Calculated properties

r²SCAN+SOC gives the (110) facet of TiAuAl (F-43m, no. 216) (8.5 Å film) a work function φ of 4.14 eV.